Computed values

DFT-HSE06 run on monoclinic Ca2InGa2GeSi2O12F (P2_1/m) finished: theoretical minimum direct energy gap = 4.30 eV
DFT-HSE06 run on monoclinic Li4Al8Nb3VN16 (P2_1) finished: theoretical minimum direct energy gap = 3.41 eV